Simulation summary

PBEsol ΔSCF on r²SCAN+rVV10 geometries run on (2×1)-reconstructed bare diamond(100) surface with unbuckled dimers, O atom (in C2H5O; bonded to C, and to C of the surface) of reacted EtOH (split into C2H5O (on C) and H (on C)), adsorption density 0.99 nm⁻² (remark: other products may be lower) finished: binding energy Eb of the oxygen 1s level with respect to the vacuum level of the surface without adsorbates (calibrated to one measured line) = 537.99 eV